TM run on Ca-Sc-Pt-Ga compound CaScPt2Ga2 [P-3m1] finished: near-Fermi-level density of states (DOS, window half-width ≈ 0.4 eV) = 0.583 states/eV per atom
DFT-r2SCAN run on Ru-Pt compound RuPt2 [I4/mmm], neutral antisite ruthenium on the platinum sublattice, 27 atoms per supercell finished: near-Fermi-level density of states (DOS, window half-width ≈ 0.4 eV) = 1.224 states/eV per atom
HISS run on MnIrPt2 [P4/mmm] finished: near-Fermi-level density of states (DOS, window half-width ≈ 0.4 eV) = 0.491 states/eV per atom, maximum local spin moment = 4.410 Bohr magnetons
r2SCAN+rVV10 run on Fe3Co5 [P4mm], Ni substituting for Co (site 1 of 5), 1 in 20 finished: near-Fermi-level density of states (DOS, window half-width ≈ 0.4 eV) = 0.671 states/eV per atom, spin polarization around the Fermi energy = -60.29 %, net spin magnetic moment per cell = 70.83 Bohr magnetons, maximum local spin moment = 3.032 Bohr magnetons
DFT-r2SCAN run on Ta-Nb-W-Mo compound TaNbWMo [Cmm2], neutral antisite niobium on the molybdenum sublattice, 36 atoms per supercell (remark: doubtful) finished: near-Fermi-level density of states (DOS, window half-width ≈ 0.4 eV) = 0.711 states/eV per atom
DFT-PBEsol run on Ti-Fe compound Ti3Fe [Cmcm] finished: near-Fermi-level density of states (DOS, window half-width ≈ 0.4 eV) = 1.310 states/eV per atom
TM run on Au-Mg-In compound Au4MgIn7 [Immm], closely spaced dopants finished: near-Fermi-level density of states (DOS, window half-width ≈ 0.4 eV) = 0.329 states/eV per atom
rev-vdW-DF2 run on Ti-Bi compound Ti3Bi [C2], neutral titanium interstitial, 32 atoms per supercell finished: near-Fermi-level density of states (DOS, window half-width ≈ 0.4 eV) = 1.172 states/eV per atom
r2SCAN+SOC run on calcium gold aluminum germanide (CaAuAl4Ge2) [R-3m], neutral interstitial carbon, 32 atoms per supercell finished: near-Fermi-level density of states (DOS, window half-width ≈ 0.4 eV) = 0.225 states/eV per atom
r2SCAN+rVV10 run on W-Mo compound WMo7 [R-3m], manganese on the molybdenum site (site 1 of 3), on 1 of 28 sublattice sites finished: near-Fermi-level density of states (DOS, window half-width ≈ 0.4 eV) = 0.573 states/eV per atom, spin polarization around the Fermi energy = 6.77 %, net spin magnetic moment per cell = 3.346 Bohr magnetons, maximum local spin moment = 3.454 Bohr magnetons
r2SCAN+rVV10 run on Ru-Ni compound RuNi7 [Fm-3m] finished: near-Fermi-level density of states (DOS, window half-width ≈ 0.4 eV) = 1.062 states/eV per atom, spin polarization around the Fermi energy = -62.81 %, maximum local spin moment = 1.548 Bohr magnetons
DFT-PBEsol run on cobalt silicide (Co3Si) [Pm-3m], neutral cobalt vacancy, 32 atoms per supercell finished: near-Fermi-level density of states (DOS, window half-width ≈ 0.4 eV) = 1.419 states/eV per atom, spin polarization around the Fermi energy = -36.72 %, net spin magnetic moment per cell = 15.41 Bohr magnetons, maximum local spin moment = 1.080 Bohr magnetons
LDA+U+SOC run on gadolinium osmium silicide (GdOs2Si2) [I4/mmm], gold on the osmium site, on 1 of 10 sublattice sites finished: near-Fermi-level density of states (DOS, window half-width ≈ 0.4 eV) = 0.480 states/eV per atom, net spin magnetic moment per cell = 35.27 Bohr magnetons, maximum local spin moment = 6.865 Bohr magnetons, largest orbital moment magnitude on any atom = 0.005 Bohr magnetons
DFT-HSE06 run on cobalt copper sulfide (Co3Cu3S8) [R-3m] finished: near-Fermi-level density of states (DOS, window half-width ≈ 0.4 eV) = 0.297 states/eV per atom
DFT-r2SCAN run on tantalum tungsten selenide (TaWSe4) [P-6m2] finished: near-Fermi-level density of states (DOS, window half-width ≈ 0.4 eV) = 0.361 states/eV per atom
DFT-r2SCAN run on La-Pt-Ni-Zn compound La3Pt2NiZn3 [P-62m], neutral platinum interstitial, 27 atoms per supercell finished: near-Fermi-level density of states (DOS, window half-width ≈ 0.4 eV) = 0.588 states/eV per atom